First-principles data

1. Hf-Co-Ga compound Hf2Co4Ga3 (space group No. 12), (0 1 0) face, 4.3 Å thick layer: DFT (r2SCAN) density of states within about 0.2 eV of the Fermi level 0.591 states/eV per atom, spin polarisation near the Fermi level -24.17 %, largest spin moment on one atom 1.043 μB
2. Fe6PtPdNi2 (space group P4mm), (110) surface, 5.6 Å film: DFT (PBEsol) density of states within about 0.2 eV of the Fermi level 0.881 states/eV per atom, largest spin moment on one atom 3.053 μB
3. Ba-Pt-Bi compound BaPtBi3 (space group No. 31), (0 1 0) face, 19.6 Å thick layer: r2SCAN+D3(BJ) density of states within about 0.2 eV of the Fermi level 0.409 states/eV per atom
4. iridium palladium silicide IrPdSi2 (space group No. 11): optB86b-vdW density of states within about 0.2 eV of the Fermi level 0.239 states/eV per atom